DFT results

α-cristobalite SiO2(101) slab bearing 4.9 single silanols (≡Si-OH) per square nanometer of surface, band of the O-H stretch of OH bonded to Si (one mode per cell) at the reacting site after the step O-SiMe3* + SiH2Cl2 → O-SiH2Cl* + SiMe3Cl (earlier: SiMe3(NMe2) binds at O-H and loses NMe2 as HNMe2), cell area 1.6 nm² by r2SCAN+rVV10 (remark: such values missed their lab check in r2SCAN+rVV10; the product may have lower forms) => wave number (harmonic) 3834 cm-1, 0→1 transition wavenumber (Morse oscillator estimate) 3649 cm-1, harmonic frequency ω of the deuterated analog (D for H) 2792 cm-1